* SiO2 on Si0.5Ge0.5(001) strained to Si, Si dangling bond (backed by two Si and one Ge, a centre of the Pb family) near the interface, 0.9 Å into the Si0.5Ge0.5 from interface 1, total charge 0, reaction: Si• + HF → Si-F + H: r²SCAN (remark: one path at one site in one model; the released atom ends up bonded, not free; an end point may not be fully relaxed; more than one step, with one saddle converged; not checked against measurements) transition-state energy relative to the isolated neutral dangling bond and gas-phase HF 1.00 eV